Calculated properties

Within PET-OMat-S (machine-learned potential), Ag₂Co₆FeNi in Amm2 is found to have a frequency of the lowest Γ-point optical mode (negative values denote imaginary frequencies) of 21.75 cm^-1.
Within BLYP+D3(BJ), SSeTeZn₃ in Imm2 is found to have a frequency of the lowest Γ-point optical mode (negative values denote imaginary frequencies) of 41.20 cm^-1.
Within r2SCAN, MoNb₇ in I4/mmm is found to have a frequency of the lowest Γ-point optical mode (negative values denote imaginary frequencies) of 105.9 cm^-1.
Within PET-OMAD-S (machine-learned potential), AlYZn₂ in Fm3̄m is found to have a frequency of the lowest Γ-point optical mode (negative values denote imaginary frequencies) of 138.3 cm^-1.
Within PBEsol, RhSnTa₄ in I422 is found to have a frequency of the lowest Γ-point optical mode (negative values denote imaginary frequencies) of 41.16 cm^-1.
Within MACE-MPA-0 (machine-learned potential), NiCu3Al3 in R3m is found to have a frequency of the lowest Γ-point optical mode (negative values denote imaginary frequencies) of 56.06 cm^-1.
Within PET-MAD-S 1.6+D3(BJ) (machine-learned potential), As₃GaIn₃Sb in Cm is found to have a frequency of the lowest Γ-point optical mode (negative values denote imaginary frequencies) of 39.98 cm^-1.
Within rVV10, C₁₇H₁₃F₃O₅S in P1̄ (under 1 GPa pressure) is found to have a frequency of the lowest Γ-point optical mode (negative values denote imaginary frequencies) of 31.09 cm^-1.
CoCu₂Ni in P6̄m2 was studied in EAM (force field), where its frequency of the lowest Γ-point optical mode (negative values denote imaginary frequencies) equals 45.05 cm^-1.
Within PET-OMat-S (machine-learned potential), CrKO₆Os in P312 is found to have a frequency of the lowest Γ-point optical mode (negative values denote imaginary frequencies) of 91.32 cm^-1.
Within MACE-MPA-0+D3(BJ) (machine-learned potential), Pb4SSe2Te in P-4m2 (remark: doubtful: it relaxed to a cell whose proportions differ from the given one's by over 8%) is found to have a frequency of the lowest Γ-point optical mode (negative values denote imaginary frequencies) of -29.41 cm^-1.
In₂SSe in P6̄m2 was studied in r2SCAN+D3(BJ), where its frequency of the lowest Γ-point optical mode (negative values denote imaginary frequencies) equals 18.85 cm^-1.
Within PBEsol, Au3NbSe3Te in R3m is found to have a frequency of the lowest Γ-point optical mode (negative values denote imaginary frequencies) of 35.64 cm^-1, an onset energy of strong light absorption (abs. coeff. 10/μm) of 1.630 eV, a R(589 nm) of 44.20 %, a 589 nm refractive index of 4.369, an optical constant k at λ = 589 nm of 1.579 and a 193 nm refractive index of 2.276.
Within LDA, Ca2TeF2 in P-3m1 is found to have a frequency of the lowest Γ-point optical mode (negative values denote imaginary frequencies) of 132.2 cm^-1.
Within PET-OMat-S (machine-learned potential), AlCo₂Cu in P4mm is found to have a frequency of the lowest Γ-point optical mode (negative values denote imaginary frequencies) of 167.3 cm^-1.
Within PBEsol, Ag₂BaPbZn in Imm2 is found to have a frequency of the lowest Γ-point optical mode (negative values denote imaginary frequencies) of 53.74 cm^-1.